Computed values

| Compound | Space group | Case | Theory | Remark | m_loc(Pd), q = 0, PAW-sphere projection [Bohr magnetons] | m_loc(Pd), q = -2, PAW-sphere projection [Bohr magnetons] |
|---|---|---|---|---|---|---|
| cubic lanthana | Ia-3, #206 | Pd atom occupying a La lattice site, on the 8a site with 6 O neighbours at a mean 2.45 Å | r2SCAN | the spin is unsure | 0.64 | 0.63 |